Crystal; Symmetry; Method; Remark; MgS–MgSe mixing energy (Fm-3m endmembers as reference) [meV per atom]
Mg2SeS; P4/mmm; DFT (LDA); doubtful: it includes the strain energy of another functional's geometry; 21.42